Hg3Ga3Te2SeI3 [P31m]; BLYP+D3; lowest optical phonon frequency at Γ (imaginary shown as negative) 20.87 cm⁻¹
TaMoPt2 [Pmmm]; DFT (PBEsol); DOS within ~0.2 eV of EF 0.759 states/eV per atom; mean Fermi velocity ⟨vF⟩ 3.777 10⁵ m/s; Hill-averaged shear modulus GH 144.0 GPa; modulus of elasticity (Hill average) 370.0 GPa; free-carrier plasma energy averaged over all directions 5.172 eV; orientation-averaged ρλ product 9.748 10⁻¹⁶ Ω m²
AgIn2BiS2 [I-4m2]; PBEsol+D3(BJ); volume 27.1 Å3/atom
GaAlP2 [Cm], on the lattice of GaAlAs2; r2SCAN meta-GGA; mean NN distance 2.452 Å; ⟨d⟩ from the P site to its 4 NNs 2.457 Å